Calculations on orthorhombic Ta₅Ru (Cmmm) with DFT (PBEsol) yield a formation energy of -0.17 eV per atom.
Calculations on tetragonal RhAg₈ (I4/mmm) with PET-OMat-S (machine-learned potential) yield a formation energy of 0.07 eV per atom.
With DFT (PBEsol), we obtain for monoclinic Ag₃CdHg₂P₃S₁₂ (C2) a formation energy of -0.26 eV per atom.
With PET-OMat-S (machine-learned potential), we obtain for orthorhombic Co₄Ni (Immm) a formation energy of 0.01 eV per atom.
With SevenNet-0 (machine-learned potential), we obtain for Sr3Sn2O7 (Cmcm) a formation energy of -2.36 eV per atom.
Calculations on orthorhombic Ti₁₂Mo₂FeNi (Cmmm) with DFT (PBEsol) yield a formation energy of -0.11 eV per atom.
Calculations on orthorhombic Zr₃GaSe (Cmcm) with MACE-MPA-0 (machine-learned potential) (remark: doubtful: it relaxed to a cell whose proportions differ from the given one's by over 8%) yield a formation energy of -0.74 eV per atom.
Calculations on orthorhombic MgScTiS₄ (Imma) with vdW-DF2 (remark: doubtful: it includes the strain energy of another functional's geometry) yield a formation energy of -1.81 eV per atom.
With DFT (r2SCAN), we obtain for orthorhombic Y₃AsP₂O₁₂ (C222) a formation energy of -2.86 eV per atom.
Calculations on tetragonal ordered Hf₀.₂Zr₀.₂Ti₀.₆N (I4mm) with BEEF-vdW (remark: doubtful: it includes the strain energy of another functional's geometry) yield a formation energy of -1.63 eV per atom.
Calculations on tetragonal Sn₃Ge₂Si (I4̄m2) with hybrid DFT (HSE06) (remark: doubtful: it includes the strain energy of another functional's geometry) yield a formation energy of 0.07 eV per atom.
With hybrid DFT (HSE06), we obtain for orthorhombic Mo₂As₂P (Imm2) (remark: doubtful: it includes the strain energy of another functional's geometry) a formation energy of -0.35 eV per atom.